Crystal & Space group & System & observed & Functional & Result \\
\hline
barium calcium telluride (Ba4CaTe5) & R-3m, no. 166 & - & - & B1WC & calculated direct band gap 2.880 eV \\
palladium nickel silicide (Pd2NiSi4) & C2/m, no. 12 & -0.8% uniaxial strain parallel to [100] & - & MACE-MPA-0 (machine-learned potential) & strain energy Es 0.211 meV/atom; uniaxial stress σ (positive in tension) -0.562 GPa \\
tantalum niobium sulfide (TaNbS4) & Pm, no. 6 & - & - & r²SCAN+D3(BJ) & calculated Eg 0.00 eV \\
Ti-Co-Al compound TiCo6Al6 & Immm, no. 71 & - & - & EAM (force field) & average volume per atom 14.6 Å³/atom \\
HgB4O7 & Cmcm, no. 63 & - & - & r2SCAN meta-GGA & calculated Eg 3.62 eV \\
Na2LaInSe4 & P2/m & on the lattice of Na2LaBiSe4 & - & DFT (PBEsol) & Debye temperature from elastic constants 215.7 K \\
tungsten nitride (W2N) & P42/mnm, no. 136 & - & W2N (Fm-3m): formation enthalpy = -71.9 kJ/mol & mBEEF & ΔHf 0.16 eV/atom \\
Hf4ZrVN4 & Cm & - & - & DFT (PBEsol) & average volume per atom 13.1 Å³/atom \\